Simulation summary

With SOGGA11, we obtain for CoIr₃Pt₄Si₄ (I-42m, #121) a volume of 14.6 Å3/atom.
Calculations on As₃In₅NSb (R3m, #160) with PBEsol yield a bulk modulus B of 57 GPa.
Calculations on the (0 1 0) surface of Hf₅Zn (Cmmm, #65) (12.9 Å film) with r2SCAN yield a surface energy σ of 2.11 J/m².
Calculations on a zirconium atom occupying a hafnium lattice site in ordered HfTa₀.₅Nb₀.₅Ge (Immm, #71) (1 in 10) with r2SCAN yield a substitution energy E_sub of -0.27 eV.
With HSE06, we obtain for a neutral Na vacancy (8-fold site) in Na16Ba6N (Im-3m) (46-atom cell) a density of electronic states g(E) within roughly 0.4 eV on either side of the Fermi level of 0.675 states/eV per atom.
Calculations on the (111) surface of In3Sn (Pm-3m) (8.1 Å film) with HSE06 (remark: doubtful: it includes the strain energy of another functional's geometry) yield a surface energy σ of 0.31 J/m².
Calculations on BaBr₂H (P2/m, #10) with WC yield a theoretical bandgap of 4.58 eV.
Calculations on a neutral Ti vacancy (site 2 of 2) in HfTi3N4 (I4/mmm) (32-atom cell) with PBEsol yield a density of electronic states g(E) within roughly 0.4 eV on either side of the Fermi level of 0.368 states/eV per atom.
With r2SCAN, we obtain for Ga₂O₇Si₂ (P2₁/c, #14) a volume of 10.9 Å3/atom.
Calculations on the (1 1 0) surface of ordered ZnSe₀.₅Te₀.₅ (I-42d, #122) (14.5 Å film) with PBEsol yield a theoretical smallest valence-to-conduction band gap at the same k-point of 1.592 eV. In the lab, bulk ZnSe0.5Te0.5 (alloy, F-43m) shows a band gap of 2.3 eV.
With rev-vdW-DF2, we obtain for the (110) surface of RuCuAl2 (Fm-3m) (6.3 Å film) a density of electronic states g(E) within roughly 0.2 eV on either side of the Fermi level of 0.446 states/eV per atom.
With PBEsol, we obtain for the (0 1 0) surface of BiGa₂In₆ (C2/m, #12) (7.0 Å film) a surface energy σ of 0.44 J/m².